Calculated properties

Compound & Case & Functional & Remark & Log10 of the forward rate constant in s⁻¹ (200 °C) & Log10 of the forward rate constant in s⁻¹ (300 °C) & Log10 of the forward rate constant in s⁻¹ (400 °C) & Log10 of the backward rate constant in s⁻¹ (300 °C, per site at unit coverages) \\
\hline
dissociation of adsorbed N₂H₄ into 2 adsorbed NH₂ on Mo(110) at an O precoverage of 10.7 nm⁻² & lateral cell area: 1.12 nm² & harmonic transition-state theory on rev-vdW-DF2 & this method missed its lab check on clean surfaces' barriers; the layer has a lower arrangement that the search missed & 5.1 & 6.5 & 7.6 & -14.3 \\
formation of Ru(acac)* and acac* from Ru(acac)2* on Ru(0001) & acac: acetylacetonate & harmonic transition-state theory on RPBE//rev-vdW-DF2 & - & 8.4 & 9.3 & 9.9 & -1.7 \\